First-principles data

[GGA-PBEsol] cubic Co3O4: cell length a = 7.972 angstrom, volumetric mass density = 6.313 g cm⁻³, mean distance to the closest neighbouring atom = 1.897 angstrom, shortest bond length from O to its first coordination sphere = 1.895 angstrom, longest O–X distance (X = first-shell neighbor) = 1.900 angstrom [experiment: a = 8.09 Å (H1_1 (spinel type), diffraction), density = 6.17 g/cm³ (spinel, X-ray density)]
[GGA-PBEsol] ScYO3 in Pm-3m, cubic: enthalpy of formation = -3.18 eV atom⁻¹
[GGA-PBEsol] AlMnVC in P3m1, trigonal, P3m1 ordered phase, 17% dissimilar pairs: magnetic moment per atom = 0.42 μ_B/atom
[DFT-LDA] ScGaAlInO6 in R3, +1.5% uniaxial strain along [0001], other dimensions held: strain-induced change in total energy = 2.201 meV atom⁻¹, uniaxial stress (+ tensile, − compressive) = 4.508 GPa